First-principles data

When Ta2MoPt5 (Cmmm) is calculated with r2SCAN+rVV10+SOC (remark: doubtful: it includes the strain energy of another functional's geometry), the energy of mixing ΔE$_{mix}$ (reference states: Mo$_{3}$Pt$_{5}$ and Ta$_{3}$Pt$_{5}$, both in space group Cmmm) is -117.4 meV/atom.